Simulation summary

BaCdSbF (space group P4/nmm, no. 129), (100) facet, 9.3 Å slab
functional: PBE
E_vac − E_VBM: 3.2 eV

alpha-quartz SiO2, (0001) facet, 7.3 Å slab
functional: PW91
E_vac − E_VBM: 8.3 eV
experimental value: SiO2 (amorphous): ionisation energy = 9.4 eV

wurtzite InSb, (11-20) facet, 4.6 Å slab
functional: PBEsol
E_vac − E_VBM: 5.0 eV
experimental value: InSb (F-43m): ionisation energy = 4.8 eV (photoemission threshold)

ordered CdSe0.5Te0.5 (space group P3m1, no. 156), (11-20) facet, 8.9 Å slab
functional: PBEsol
E_vac − E_VBM: 5.6 eV

ordoñezite (ZnSb2O6), (001) facet, 9.3 Å slab
functional: PBE+D3(BJ)
E_vac − E_VBM: 7.1 eV

ordered InTe0.5S0.5, 2D sheet
functional: HSE06@PBE
remark: doubtful
E_vac − E_VBM: 6.0 eV

MnPtS4 (space group P2/m, no. 10), 2D sheet, 1-layer slab
functional: PBE
E_vac − E_VBM: 6.1 eV

PbSnO2 (space group P4/nmm, no. 129), 2D sheet, 2 ML
functional: r²SCAN+D3(BJ)
E_vac − E_VBM: 5.6 eV

SnPb3S2Se2, 2D sheet
functional: WC
remark: doubtful
E_vac − E_VBM: 4.5 eV

monoclinic Ga2O3, (100) facet, 18.2 Å slab
functional: PBE
E_vac − E_VBM: 7.0 eV

AuPS4 (space group I-4), (100) surface, 16.4 Å film
functional: vdW-DF-cx
E_vac − E_VBM: 5.7 eV

TiSiO4 (space group Cmmm, no. 65), (100) facet, 12.5 Å slab
functional: LAK
E_vac − E_VBM: 8.0 eV

Pb2SSe (space group P4/mmm), (110) surface, 6.1 Å film
functional: HSE06@PBE
E_vac − E_VBM: 4.8 eV

InGaNAs (space group R3m, no. 160), (11-20) facet, 5.6 Å slab
functional: PBE
remark: doubtful: the cell's symmetry or starting geometry may have kept it from a lower structure
E_vac − E_VBM: 4.7 eV

ZnSiPAs, (11-20) surface slab, thickness ≈ 8 Å, indices referred to the ordered cell
functional: PBEsol
E_vac − E_VBM: 4.9 eV

InTe (space group C2/m, no. 12), (010) facet, 6.7 Å slab
functional: PBEsol
E_vac − E_VBM: 4.8 eV